First-principles data

crystal  space group  system  theory  remark  electronic density of states near the Fermi level (within about 0.4 eV) [states/eV per atom]
TiHf4NbC6  P3m1, #156  point defect N_C (site 1 of 6), site fraction 1/24  r2SCAN+SOC  -  0.181
W2Mo2Si6GeC9  Pm, #6  two solute atoms near each other  r2SCAN meta-GGA  -  0.351
La3AlO  Pm-3m, #221  neutral point defect Vac_Al, supercell size: 40 atoms  DFT (PBEsol)  -  0.753
Bi3Se4  R-3m, #166  substitutional Al on the Bi site (site 2 of 2), 1 in 12  vdW-DF3-opt1  -  0.418
NbMo3Al2C2  P3m1, #156  -  DFT (PBEsol)  -  0.513
MgPd2Ag  P4/mmm, #123  -  DFT-LDA  doubtful: the average over energy may be far from the value at the Fermi level itself, and can even change the other way  0.375
Hf2CrIn  P4/mmm  -  rVV10  -  0.745
Y2AuZn7  C222, #21  point defect In_Zn (site 2 of 5), site fraction 1/21  HISS  -  0.406
WNi3  Pm-3n  -  r2SCAN+rVV10  -  0.392
HfBi3  Cmcm, #63  -  optB88-vdW  -  0.570
Ti2Pd3In  P-3m1, #164  point defect Ni_Pd (next to 1 In, 6 Pd and 7 Ti), site fraction 1/18  BEEF-vdW  -  1.026
Hf4NbS10  C2/m, #12  point defect P_S (site 3 of 5), site fraction 1/30  r2SCAN+D3(BJ)  doubtful: the cells may differ in a second way, such as a distortion that only some of them made, so their differences needn't come from the stated change  0.123